crystal & symmetry & case & theory & remark & maximum zone-center phonon frequency (no LO-TO splitting) [1/cm] \\
\hline
Ag2ZnSnTe4 & I-4 & +0.75% biaxial strain in the (001) plane & r2SCAN & without LO-TO splitting & 178 \\
ordered HgS₀.₂₅Se₀.₂₅Te₀.₅ & P3m1, no. 156 & - & SevenNet-l3i5 (machine-learned potential) & without LO-TO splitting & 231 \\